## Cs2Mg2PtTiSb2O12 [P2, no. 3]
r2SCAN results
ρ_calc: 5.33 g/cm^3
formation energy ΔE_cp relative to the most competing phases: 24 meV/atom
cohesive energy of the solid: 4.77 eV atom⁻¹

## Ac2Pd2Pb [P4/mbm, no. 127]
r2SCAN results
ρ_calc: 10.50 g/cm^3
formation energy ΔE_cp relative to the most competing phases: -36 meV/atom
cohesive energy of the solid: 4.48 eV atom⁻¹
density of states at the Fermi level: 0.52 per eV per atom

## HfIn14Sb15 [I-4, no. 82]
r2SCAN+rVV10 results
ρ_calc: 5.75 g/cm^3
formation energy ΔE_cp relative to the most competing phases: 71 meV/atom
cohesive energy of the solid: 3.02 eV atom⁻¹
density of states at the Fermi level: 0.07 per eV per atom

## Rb2GaO2F [Pna21]
r2SCAN results
ρ_calc: 4.10 g/cm^3
formation energy ΔE_cp relative to the most competing phases: 127 meV/atom
cohesive energy of the solid: 3.99 eV atom⁻¹